dimerized Si(100)-(2×1) surface saturated with one H atom per dimer atom, reaction Si-H* + Hf(NMe2)4 → Si-Hf(NMe2)3* + HNMe2 (Hf(NMe2)4 = tetrakis(dimethylamido)hafnium) at a full inhibitor layer of butylphosphonic acid (bound by BuPO3H2 + H* → PC4H10O3* + H2; 5.1 per nm²), less one molecule per cell,, in-plane cell area 1.18 nm², pressure of the gas 10 Pa / transition-state theory on r2SCAN+rVV10 (remark: not checked against measurements; a structure isn't fully relaxed; a surface atom is drawn up, over an unknown barrier; from a constrained structure, not a true saddle; its electronic state is in doubt; other bonds change too; with estimated vibrations) / log10 of the prefactor of the reaction from the adsorbed state in s⁻¹ at 250 °C 9.2 / log10 of the rate constant from the adsorbed state in s⁻¹ at 250 °C -59.8
Mo in place of one Al atom in the top plane of the Al-terminated Al3Ta(110) surface / rev-vdW-DF2 / height of Mo relative to the top atomic plane of the clean surface 0.04 angstrom / Mo displacement from the ideal lattice site 0.04 angstrom / Mo–Al nearest-neighbour distance 2.65 angstrom / Mo–Ta nearest-neighbour distance 2.74 angstrom / partial charge on Mo from Bader analysis -1.16 e / greatest distance moved by a host atom 0.12 angstrom
ruthenium aluminide (RuAl) [Pm-3m], 0.2 at.% Ru-rich / r2SCAN + dilute-defect thermodynamics (remark: this method missed its lab check on diffusion in compounds; a lower path may exist; uses lower magnetic states in which it wasn't relaxed) / effective activation energy for divacancy-mediated diffusion at 300 °C (formation + migration) 6.14 eV / Arrhenius activation energy of diffusion by Al interstitials at 300 °C, including defect formation and migration 6.21 eV
gas-phase dissociative electron attachment e⁻ + GeCl3(SMe) → GeCl2(SMe)⁻ + Cl / r2SCAN-D4//ωB97X-D3(BJ) (remark: not checked against measurements) / thermochemical threshold at 0 K 0.48 eV
non-crystalline In–Ga–Zn oxide with [In]:[Ga]:[Zn] = 4:1:1, O atom (bonded to 3 In; 3.24 Å from the defect) at an O vacancy (charge +2; the missing O was bonded to 3 In and 1 Ga; nearest metals In at 2.2 Å, In at 2.3 Å, In at 2.4 Å, Ga at 2.4 Å and In at 3.1 Å) / DFT-r2SCAN (remark: such values missed their lab check; a learned potential made the glass) / NQCC C_Q for ¹⁷O 5.38 MHz / η (EFG) 0.52
the gas-phase ion-pair formation e⁻ + PBr3 → PBr2⁺ + Br⁻ + e⁻ / PBE0-D3(BJ)//ωB97X-D3(BJ) (remark: not checked against measurements) / thermochemical threshold at 0 K 7.80 eV
dissociation of adsorbed HCHO into HCO* and H* on Si-terminated Mo3Si(110) / rev-vdW-DF2 (remark: not checked against measurements) / ΔE_rxn (species adsorbed separately) 0.37 eV
gas-phase dissociative electron attachment e⁻ + HfCp(OH) → HfCp⁻ + OH / r2SCAN-D4//ωB97X-D3(BJ) (remark: not checked against measurements) / thermochemical threshold at 0 K 5.17 eV
AlBrCl2(a) → AlBrCl(a) + Cl(a) on Al3Sc(111)-Al/Sc / r2SCAN+rVV10//rev-vdW-DF2 (remark: the same calculation in rev-vdW-DF2 missed its lab check) / reaction barrier measured from the adsorbed reactant 0.24 eV / transition-state energy referenced to the vapour-phase reactant -1.78 eV
the third transition state in the aqueous cleavage of the Si-O bond of Si(OSiH3)F2-OSiH3 (a cluster model of SiO2) by HF with H3PO4, 3 further explicit waters, etchant at 1 mol/L, its parts already together, associative path; at this point: Si-O breaks / ωB97M-V/SMD//B3LYP-D4 / Si-O Wiberg bond order (bond to the leaving group) 0.24 / intrinsic atomic orbital (IAO) charge on the Si center 2.06 e / charge of the departing O atom in the intrinsic atomic orbital basis -0.86 e
gaseous FeF3 / PBE0-D3(BJ) / d(Fe-F), centre to ligand 1.749 angstrom / IAO partial charge of the central Fe atom 1.94 e / q(Fe) of the central atom from Bader analysis 1.98 e
non-crystalline In–Ga–Zn oxide with [In]:[Ga]:[Zn] = 1:1:4, O atom (bonded to 2 Ga and 1 Zn; 2.75 Å from the defect) at an O vacancy (charge +2; the missing O was bonded to 1 In, 1 Ga and 1 Zn; nearest metals In at 2.3 Å, Zn at 2.5 Å, Ga at 2.7 Å, In at 3.4 Å and In at 3.5 Å) / HSE06 on r2SCAN geometries (remark: such values missed their lab check; a learned potential made the glass) / NQCC C_Q for ¹⁷O -4.58 MHz